crystal  system  method  remark  silicon doping energy ΔE for film + SiO2 (α-cristobalite) → doped film + ZrO2 (monoclinic) [eV per Si]  change in vacuum-level discontinuity on dopant incorporation (surface near the dopants minus remote surface) [eV]
free-standing (001) slab of monoclinic (P21/c) ZrO2 with 6 cation layers  2×1 cell, bare, doped with 1 Si for Zr per 54 Å² cell, dopants in the second cation layer  LDA on r²SCAN+rVV10 geometries  not checked against measurements  0.795  -0.24